Calculated properties

bare (111)-oriented iridium surface, intact adsorbed SiCl4, coverage = 0.98/nm2 | r2SCAN on r2SCAN+rVV10 geometries (remark: at best metastable, as a reacted form is lower) | Φ_(surface+adsorbate): 5.54 eV
wurtzite zinc monoxide, Mn_{Zn} defect, spin-3/2 center with charge +2, near-Cs symmetry | DD-PBE0 on HSE06 geometries | combined contribution of all manganese atoms to the net spin magnetisation: 2.84 electrons | combined contribution of all oxygen atoms to the net spin magnetisation: 0.12 electrons | combined contribution of all zinc atoms to the net spin magnetisation: 0.04 electrons
breakdown of SiFN(CH3)2 already adsorbed on Co/Si-terminated CoSi(100) into N(CH3)2* and SiF* | harmonic transition-state theory on rev-vdW-DF2 (remark: this method missed its lab check on barriers) | log10(k_f/s⁻¹) at 200 °C: 2.6 | log10(k_f/s⁻¹) at 300 °C: 4.5 | log10(k_f/s⁻¹) at 400 °C: 5.8 | log10 of the reverse reaction rate per site in s⁻¹ at unit coverages and 300 °C: 6.9
amorphous Ga-Zn-O with Ga:Zn = 5:1, Ga atom (neighbours O at 1.84, 1.86, 1.89, 1.96 and 2.06 Å; nearest metal Ga at 2.84 Å; 2.56 Å from the defect) at an O vacancy (charge +2; the missing O was bonded to 3 Ga; nearest metals Ga at 2.3 Å, Ga at 2.3 Å, Ga at 2.6 Å, Ga at 2.8 Å and Ga at 3.5 Å) | r2SCAN ΔSCF (remark: not checked against measurements; a learned potential made the glass; without the cell's charged background, about 0.2 eV higher per unit of positive charge) | ΔBE(Ga 2p) relative to the Ga mean in the defect-free film: -0.20 eV
a shorted capacitor of wurtzite Al0.67Sc0.33N (0001) on Pt(111) and under Ti-ended TiN(111), 8 cation planes thick, ordered alloy with zigzag chains of the rarer cation, fcc Pt and rock-salt TiN strained to fit the film, abrupt single-domain model, polarized away from the top interface, planes counted from the interface that the polarization points away from | r2SCAN+rVV10 (remark: not checked against measurements; the top electrode is strained by up to 5.6%) | g(E_F) for cation layer 7: 0.0086 per eV per cation | g(E_F) for cation layer 8: 0.020 per eV per cation
bare (0001)-oriented cobalt surface, F atom (bonded to Mo; F-Mo 1.86 Å) of intact adsorbed MoF6, coverage = 1.19/nm2 | r2SCAN ΔSCF on r2SCAN+rVV10 geometries (remark: not checked against measurements; at best metastable, as a reacted form is lower; a charge-transfer final state, so the main line may lie higher) | F 1s core-level shift (CLS) from F bound to Mo in gas-phase MoF6 after conversion to the vacuum scale by adding the adsorbate-free surface's work function: -5.05 eV | F 1s final-state shift (screening part only) vs. Mo-bonded F in MoF6(g), after adding the adsorbate-free surface work function: -3.09 eV
substrate-free ZrO2 film 8 cation layers thick, cut parallel to the (011) plane of the monoclinic P21/c crystal, with 1 adsorbed NH3 per face in a 38 Å² surface unit cell | r2SCAN+rVV10 (remark: the same calculation in HSE06 missed its lab check; sensitive to the arrangement of H; the k-mesh can miss a band edge) | ionization energy from the bulk VBM averaged over both surfaces: 6.12 eV
gas-phase reaction SI2 → SI + I | a collision-limit estimate on ωB97M(2)//PBE0-D3(BJ) (remark: not checked against measurements; spin-orbit coupling is treated only roughly) | log10 of an upper bound on the high-pressure rate constant in s⁻¹ at 200 °C: -1.2 | log10 of an upper bound on the high-pressure rate constant in s⁻¹ at 300 °C: 1.8 | log10 of an upper bound on the high-pressure rate constant in s⁻¹ at 400 °C: 3.8
amorphous InGaZnO4 (cooled at 270 K/ps), Zn atom (bonded to 4 O; 3.06 Å from the defect) at interstitial H (charge -1; as H on metal; nearest metals In at 1.8 Å, In at 2.8 Å, Zn at 3.1 Å, Ga at 3.1 Å and Zn at 3.3 Å) | r²SCAN (remark: such values missed their lab check; a learned potential made the glass; usually not the lowest form at this charge) | electric quadrupole interaction constant C_Q(⁶⁷Zn): 40.8 MHz | EFG asymmetry parameter η: 0.40
gas-phase dissociative electron attachment e⁻ + Ta(NEt2)3 → Ta(NEt2)2⁻ + NEt2 | ωB97M-V//ωB97X-D3(BJ) (remark: not checked against measurements; a ground state's spin is unsure) | thermochemical threshold E_th(0 K): 3.53 eV
H2S adsorbed on hydroxylated α-Al2O3(1-102), with 4.1 terminal OH and 4.1 bridging OH per nm², coverage 0.82 per nm², reacted: split into SH (on Al) and H (on O), 1 S-H bond opened | ωB97M-V//r2SCAN+rVV10 (remark: not checked against measurements; other products may be lower) | E_ads for reactive adsorption from the gas phase (negative if exothermic): -1.54 eV
β-gallia, Ni_{Ga} defect, charge 0, spin 1/2, on the Ga site with 6 O at a mean 2.00 Å, about C1 symmetry, nucleus: O with 2 Ga at 1.81 to 1.90 Å and 1 Ni at 2.03 Å, 2.03 Å from the atom with the most spin | r2SCAN on HSE06 geometries (remark: in a test radical the isotropic part was over 25% off the all-electron value) | isotropic hyperfine interaction with the oxygen-17 nucleus: -69.9 MHz | ¹⁷O axial hyperfine parameter b with A∥ = a + 2b: -17.5 MHz
dried a-SiO2 with strained, exposed Si sites and 1.4 free OH/nm², butanethiol adsorbed, 1.45 nm² supercell, gas pressure 10 Pa | transition-state theory on HSE06-D3(BJ)//r2SCAN+rVV10 (remark: not checked against measurements; one patch of a glass that a learned potential made; the slab has a lower form) | common logarithm of the fraction of sites occupied by the intact molecule at equilibrium at 250 °C, disregarding reactions: -2.8
an isolated pair of neutral O and Se atoms, lowest electronic state found, head-on collision, by centre-of-mass energy | scalar-relativistic r2SCAN (remark: not checked against measurements) | internuclear separation at closest approach for E = 1000 eV: 0.4091 Å | internuclear separation at closest approach for E = 3000 eV: 0.2637 Å
Si(110):H with one Si–H bond per top-layer atom, reaction SiH3Me → SiH2Me* + H* (opening one of the surface's Si-Si bonds; SiH3Me = methylsilane), 1.25 nm² supercell, gas pressure 10 Pa | transition-state theory on optB88-vdW//r2SCAN+rVV10 (remark: r2SCAN+rVV10 missed its lab check on sticking probabilities; the product can fall back, so it assumes a further step that takes 1 s; with estimated vibrations) | log₁₀ of the net reaction rate per surface site (s⁻¹) at 150 °C, side reactions ignored: -26.7 | log₁₀ of the net reaction rate per surface site (s⁻¹) at 250 °C, side reactions ignored: -21.4 | log₁₀ of the net reaction rate per surface site (s⁻¹) at 350 °C, side reactions ignored: -18.8 | log₁₀ of the net reaction rate per surface site (s⁻¹) at 450 °C, side reactions ignored: -17.9
Mo(110) with one threefold-site O atom per two top-layer Mo atoms (2×1 periodicity), surface Mo atom (bonded to 2 O and 10 Mo, and to O of the adsorbate; 1.1 Å below the adsorbate-free surface's top heavy atom) beside intact adsorbed CO2, coverage = 0.89/nm2 | r2SCAN on r2SCAN+rVV10 geometries | ground-state QTAIM charge of Mo: 0.83 e | net Bader charge of the core-ionized molybdenum atom, core-hole charge included: 0.37 e
reaction Ti(N(CH3)2)2N* → Ti(N(CH3)2)N* + N(CH3)2* on N/Ti-terminated TiN(100) | harmonic transition-state theory on RPBE//rev-vdW-DF2 | log10(k_f/s⁻¹) at 200 °C: -6.9 | log10(k_f/s⁻¹) at 300 °C: -3.4 | log10(k_f/s⁻¹) at 400 °C: -0.9 | log10 of the reverse reaction rate per site in s⁻¹ at unit coverages and 300 °C: 7.1
beta-trisilicon tetranitride, (O_{N}–Vac_{Si}) defect complex, charge -3, on the N site with 3 Si at 1.73 Å, atom: N with 2 Si at 1.61 to 1.62 Å, 1.9 Å from the defect | r2SCAN ΔSCF (remark: such values missed their lab check) | N 1s BE shift referenced to the same crystallographic site in the pristine host: -4.13 eV | N 1s XPS chemical shift vs. the mean of all nitrogen sites in the defect-free crystal: -4.03 eV | N 1s BE shift due to initial-state effects, relative to the same lattice site in the pristine bulk: -3.98 eV | final-state term of the N 1s CLS (referenced to the equivalent site in the defect-free bulk): -0.15 eV
amorphous Ga-Zn-O with Ga:Zn = 1:5, Zn atom (bonded to 4 O at 1.88 to 2.12 Å), pristine, quenched model 2 | r²SCAN (remark: such values missed their lab check; a learned potential made the glass; the sign means little, as η is near 1) | electric quadrupole interaction constant C_Q(⁶⁷Zn): -31.7 MHz | EFG asymmetry parameter η: 0.90
freestanding anatase (I41/amd) TiO2 (001) slab with 6 cation layers, under -2% biaxial strain, clean surfaces | HSE06 on r2SCAN+rVV10 geometries (remark: not checked against measurements; these methods wrongly put other TiO2 phases below rutile) | energy relative to the bulk rutile (P42/mnm) phase without strain: 213.2 meV per cation | energy of the equally strained crystal that it was cut from relative to the bulk rutile (P42/mnm) phase without strain: -77.6 meV per cation
the gas-phase reaction MoCl5 + Si(OH)(CH3)(OSiH3)2 → Mo(OSi(CH3)(OSiH3)2)Cl4 + HCl, second reactant: a molecular model of a silanol beside a methyl; surface modeled: a low-k organosilicate | ωB97X-D3(BJ) | distance between the newly bonded Mo and O atoms in the first product: 1.75 Å | MBO of the newly formed Mo–O bond in product 1: 1.19 | charge on Mo in the first product from Hirshfeld population analysis: 0.74 e | H-Cl distance (new bond, second product): 1.28 Å | Mayer's bond order for the new hydrogen-chlorine bond in the second-listed product: 0.99
V_O in a-Ga-Zn-O (Ga:Zn = 2:1), 168-atom supercell, sample 3 | HSE06 + transition-state theory with r2SCAN prefactors (remark: a learned potential made the glass; not checked against measurements) | log10 D_eff [cm²/s] (T = 100 °C, E_F = CBM, trapping at q = 0): -27.1 | log10 D_eff [cm²/s] (T = 200 °C, E_F = CBM, trapping at q = 0): -21.4 | log10 D_eff [cm²/s] (T = 300 °C, E_F = CBM, trapping at q = 0): -17.6 | log10 D_eff [cm²/s] (T = 400 °C, E_F = CBM, trapping at q = 0): -15.1
gas-phase reaction O2 → 2 O | ωB97M-V//PBE0-D3(BJ) (remark: not checked against measurements; unsure, as CCSD(T) disagrees) | enthalpy change for the reaction at 298 K: 505.9 kJ/mol
sinoite (disilicon dinitride oxide), (Al_{Si}–H_{i}) defect complex, charge -1, spin 1/2, about C1 symmetry, nucleus: Si with 1 O at 1.64 Å and 3 N at 1.68 to 1.74 Å, 3.1 Å from the atom with the most spin | HSE06 (remark: this charge is never the stable one; the isotropic part lacks core polarization) | isotropic HFCC of ²⁹Si: 1.28 MHz | ²⁹Si dipolar hyperfine coupling T (A∥ = a_iso + 2T): -0.54 MHz
Ca3Tl5 [Cmcm], r2SCAN structure, axes b < a < c | r2SCAN+SOC | ρ₀λ product along a (constant mean free path approximation): 34.2 ×10⁻¹⁶ Ω m² | ρ₀λ product along b (constant mean free path approximation): 28.5 ×10⁻¹⁶ Ω m² | ρλ along the c axis at constant λ: 43.0 ×10⁻¹⁶ Ω m² | resistivity times electron mean free path (same λ for all states, from the directional mean of the conductivity): 34.2 ×10⁻¹⁶ Ω m²
an O vacancy near the interface of amorphous ZrO2 on amorphous SiO2, 0.3 Å into the amorphous ZrO2 from interface 1, at a site bonded to 1 Si + 1 Zr | HSE06 (remark: one site in one model) | net spin magnetic moment in charge state +2: 0.00 Bohr magnetons | shortest Si-Zr distance across the vacancy in charge state +2: 3.57 Å
amorphous In-Ga-Zn-O (In:Ga:Zn = 5:1:3), O atom (bonded to 2 In, 1 Ga and 1 Zn; 3.37 Å from the defect) at interstitial H (charge +1; as a hydroxyl; nearest metals In at 2.3 Å, In at 2.5 Å, In at 2.6 Å, Ga at 2.6 Å and In at 3.2 Å) | r²SCAN (remark: not checked against measurements; a learned potential made the glass; without the cell's charged background, about 0.2 eV higher per unit of positive charge; with the core hole its sign may differ) | O 1s BE shift (initial state only) vs. mean O BE of the defect-free film: 0.24 eV | defect-induced initial-state shift in the O 1s binding energy of the same atom: 0.06 eV
gas-phase dissociation VO(OiPr)2 → V(OiPr)2 + O | PBE0-D3(BJ)//ωB97X-D3(BJ) (remark: not checked against measurements) | bond dissociation energy at 0 K: 5.73 eV
the gas-phase reaction Ru(CH3)Cp(CO)2 → RuCp(CO)2 + CH3 | CCSD(T)//PBE0-D3(BJ) (remark: not checked against measurements) | enthalpy change for the reaction at 298 K: 239.6 kJ/mol
an isolated pair of neutral K and Tc atoms, lowest electronic state found, relative to the separate atoms | scalar-relativistic MP2 (remark: not checked against measurements) | V(r = 2.2 Å): 1.343 eV
SiBrN(CH3)2* → N(CH3)2* + SiBr* on the Si-terminated TiSi(210) surface (b < c < a) | harmonic transition-state theory on optB88-vdW//rev-vdW-DF2 (remark: the same calculation in rev-vdW-DF2 missed its lab check on barriers) | log10(k_f/s⁻¹) at 200 °C: 5.2 | log10(k_f/s⁻¹) at 300 °C: 6.7 | log10(k_f/s⁻¹) at 400 °C: 7.8 | log10 of the reverse reaction rate per site in s⁻¹ at unit coverages and 300 °C: 11.1
HfF4(100), reaction HfCl* + 3 F* → Hf vacancy + HfF3Cl(g) at a top Hf atom (originally bonded to 6 F), in-plane supercell area: 1.52 nm2 | r2SCAN+rVV10 (remark: not checked against measurements) | ΔE_des of the etch product: 3.59 eV